crystal & space group & method & remark & result \\
\hline
monoclinic Ca$_{2}$Al$_{3}$GaTe$_{8}$ & Pm, monoclinic & DFT (r2SCAN) & - & direction-averaged hole mass m$_{h}$ (harmonic mean) 0.478 m₀; maximum zone-centre vibrational frequency of the computational cell 356.8 cm^-1; enthalpy of mixing ΔH$_{mix}$ from the Cccm end members CaAl$_{2}$Te$_{4}$ and CaGa$_{2}$Te$_{4}$ 0.655 meV per atom \\
InGa4P2As3 & R3m & r2SCAN+rVV10 & - & direction-averaged hole mass m$_{h}$ (harmonic mean) 0.145 m₀ \\
tetragonal Fr$_{2}$AsOCl$_{5}$ & I4mm, tetragonal & r2SCAN+D3(BJ) & doubtful & direction-averaged hole mass m$_{h}$ (harmonic mean) 9.061 m₀ \\
tetragonal Y$_{6}$ZnGeN$_{8}$ & P$\bar{4}$2m, tetragonal & r2SCAN+D3(BJ) & - & direction-averaged hole mass m$_{h}$ (harmonic mean) 1.731 m₀ \\
Fr2TlInI3Br & Pm & DFT (PBEsol) & doubtful & direction-averaged hole mass m$_{h}$ (harmonic mean) 0.916 m₀ \\
orthorhombic Sn$_{2}$CN$_{4}$ & Aea2, orthorhombic & DFT (PBEsol) & doubtful & direction-averaged hole mass m$_{h}$ (harmonic mean) 2.617 m₀ \\
FrCsBr2Cl2 & P-1 & DFT (r2SCAN) & doubtful & direction-averaged hole mass m$_{h}$ (harmonic mean) 1.406 m₀ \\
monoclinic Li$_{3}$AgBr$_{3}$I & Cm, monoclinic & DFT (r2SCAN) & doubtful & direction-averaged hole mass m$_{h}$ (harmonic mean) 1.909 m₀ \\